## wurtzite AlN (P6$_{3}$mc, #186), Ca–Zn defect pair (CaAl–ZnAl), charge +1, spin 3/2, about Cs symmetry, nucleus: Al with 4 N at 1.86 to 1.90 Å, 1.9 Å from the atom with the most spin, mean of 2 alike, the lower in isotropic coupling's size of 2 such
HSE06 results
remark: a state with opposed spins is lower; the ground state is unsure; the isotropic part lacks core polarization
smallest-magnitude principal component of A(²⁷Al): -8.59 MHz
principal ²⁷Al hyperfine coupling of second-largest magnitude: -9.42 MHz
largest-magnitude principal value of the ²⁷Al hyperfine tensor: -9.62 MHz